The band of the O-C stretch of CH3 bonded to O (the 2nd highest in wavenumber of 3 such; one mode per cell) at the reacting site before the step O-Hf(OMe)3* → O-HfH(OMe)2* + H2C=O (earlier: Hf(OMe)4 monomer binds at O-H and loses OMe as MeOH) on Q³ α-cristobalite SiO<sub>2</sub>(101) surface (4.9 SiOH nm⁻²) (1.6 nm² cell) was studied in GGA-PBEsol (remark: not checked against measurements), where its infrared intensity (per cell, field normal to the surface) equals 8.7 km/mol. The band of the scissor of SiH2 bonded to C and Cl (one mode per cell) at the reacting site after the step SiH2Cl2(g) → SiH2Cl* + Cl* (at the two atoms of one dimer (bare Si and bare C)) on otherwise H-covered Si(001)-2×1 (2.4 nm² cell) was studied in GGA-PBEsol (remark: not checked against measurements; the product may have lower forms), where its infrared intensity (per cell, field normal to the surface) equals 2.2 km/mol. Within GGA-PBEsol, the band of the scissor of NH2 bonded to Si (3 modes per cell) at the reacting site before the step N-H* + Mo(NtBu)2(NMe2)2 → N-Mo(NtBu)2(NMe2)* + HNMe2 on β-Si<sub>3</sub>N<sub>4</sub>(0001) with NH<sub>2</sub> and NH coverages of 6.0 and 6.0 nm⁻² (1.5 nm² cell) (remark: not checked against measurements; rough, from few k-points) is found to have an infrared intensity (per cell, summed over both in-plane directions) of 29 km/mol. Within r2SCAN+rVV10, the band of the In-O stretch of OH bonded to Al and In (mixed with the bend of OH bonded to Al and In; the lower in wavenumber of 2 such; one mode per cell) at the reacting site before the step O-H* + O-AlMe2* → (O)2AlMe* + CH4 (earlier: AlMe3 monomer binds at O-H and loses Me as CH4) on OH-terminated amorphous InGaZnO<sub>4</sub> (6.9 OH nm⁻²) (1.2 nm² cell) (remark: not checked against measurements; one small patch, and a learned potential made the glass; noisy force constants; less sure, as it couples to atoms that were held) is found to have an infrared intensity (per cell, field normal to the surface) of 0.0 km/mol. The band of the Ru-O stretch of O bonded to C and Ru (2 modes per cell) at the reacting site after the step W(CO)6 → W(CO)5* + CO* on pristine Ru(0001) (1.0 nm² cell) was studied in GGA-PBEsol (remark: not checked against measurements; the product may have lower forms), where its infrared intensity (per cell, field normal to the surface) equals 0.3 km/mol.